When Hg3CdTe4 (P-43m) is calculated with r2SCAN+rVV10, harmonic, the r2SCAN+vdW rms vibrational amplitude of Te per Cartesian direction at 298 K is 0.1499 Å.
When NiAs-type ScTe is calculated with r2SCAN+rVV10, harmonic, the r2SCAN+vdW rms vibrational amplitude of Te per Cartesian direction at 298 K is 0.086 Å.